DFT results

[GGA-PBEsol] MgPd5Ag4(110) [P4/mmm, no. 123], 6.7 Å thin film (remark: doubtful: the cells may differ in a second way, such as a distortion that only some of them made, so their differences needn't come from the stated change): surface energy per unit area = 1.37 J/m²
[r²SCAN] CdHg2Zn2Te5(010) [R3m, no. 160], 4.5 Å thin film: valence band maximum below the vacuum level = 5.48 eV
[WC] Rb2PdO2(010) [Cmc2_1, no. 36], 5.6 Å thin film: valence band maximum below the vacuum level = 0.70 eV
[r²SCAN] Ta5BGe3 [P6_3/mcm, no. 193], V_Ta^0 (17-fold site), 36-atom supercell, referenced to the pure elements: ΔE_f = 2.14 eV
[HSE] Nb6FeRh [Pm-3, no. 200], V_Fe^0, 32-atom supercell, referenced to the pure elements (remark: doubtful: it includes the strain energy of another functional's geometry): ΔE_f = 1.94 eV
[HSE] Mg6In8Ga [R-3, no. 148]: calculated band-gap energy = 0.00 eV
[HSE] Sr2CaPt6PdB2 [C2/m, no. 12], Cu_Pt, substitution level 1/18 (remark: doubtful: it includes the strain energy of another functional's geometry): substitution energy E_sub = 1.34 eV
[optB88-vdW] Mg3Y3CuSi2(10-10) [P-62m, no. 189], 18.5 Å thin film (remark: doubtful: it includes the strain energy of another functional's geometry): surface energy per unit area = 1.37 J/m²
[vdW-DF-cx] Ni4Al, (001) surface slab, ~7 Å thick (remark: doubtful: a missing or small moment may come from starting with too little spin, or none): electronic density of states near the Fermi level (within about 0.2 eV) = 1.612 states/eV per atom
[r²SCAN] Li3Ag3Au5 [Cm]: volume per atom = 16.5 Å^3/atom
[vdW-DF-cx] CoPtNi6 [P-6m2, no. 187]: electronic density of states near the Fermi level (within about 0.4 eV) = 1.516 states/eV per atom, spin polarization near the Fermi level = -66.36 %, largest local spin magnetic moment μ_spin = 1.790 μ_B
[GGA-PBEsol] YZrN2 [P4/mmm, no. 123]: volume per atom = 12.9 Å^3/atom
[HSE] Ge8SSe3Te4 [Pm, no. 6], Te_Se^0 (site 2 of 3), 32-atom supercell: calculated widest gap in the density of states around E_F = 0.656 eV, calculated highest occupied to lowest unoccupied eigenvalue gap = 0.656 eV
[GGA-PBEsol] MgInVCl6(11-20) [P312, no. 149], 9.5 Å thin film (remark: doubtful: the result may have an error that comes from the set-up or the analysis): largest local spin magnetic moment μ_spin = 1.919 μ_B
[HISS] Ir3Cu [C2/m, no. 12], V_Ir^0 (next to 3 Cu and 9 Ir), 36-atom supercell: electronic density of states near the Fermi level (within about 0.4 eV) = 0.494 states/eV per atom
[GGA-PBEsol] cesium calcium iodide (CsCaI3) [Cmcm, no. 63], Se_I (5-fold site), substitution level 1/18: substitution energy E_sub = 2.20 eV
[HSE] MoVSe2Te2 [Pm, no. 6], free-standing 2D crystal, 2 monolayers (remark: doubtful): work function Φ = 5.32 eV
[GGA-PBEsol] VTaO4 [I4_1md, no. 109], Vac_Ta^0, 36-atom supercell, referenced to the pure elements: ΔE_f = 4.97 eV
[r²SCAN+rVV10] FePdP [P4/nmm], (100) surface, 10.8 Å film: work function Φ = 4.95 eV
[r²SCAN] Y6NiSn2 [P-62m, no. 189], Pb_Sn, substitution level 1/6: electronic density of states near the Fermi level (within about 0.4 eV) = 1.226 states/eV per atom
[HSE] ditantalum nitride (Ta2N) [P-31m, no. 162], (11-20)-oriented surface, 7.9 Å thin film (remark: doubtful: it includes the strain energy of another functional's geometry): surface energy per unit area = 3.51 J/m²
[r²SCAN+rVV10] InFeB2O6 [R-3], Zn substituting for In, 1 in 4 (remark: not the ground state): substitution energy E_sub = 2.44 eV
[r²SCAN+D3(BJ)-ATM+SOC] LaTi2Rh2(100) [I4/mmm, no. 139], 4.3 Å thin film: calculated band-gap energy = 0.00 eV
[PET-OMAD-S (machine-learned potential)] Zr3IrRh2Zn3(10-10) [P-62m, no. 189], 18.8 Å thin film: surface energy per unit area = 1.91 J/m²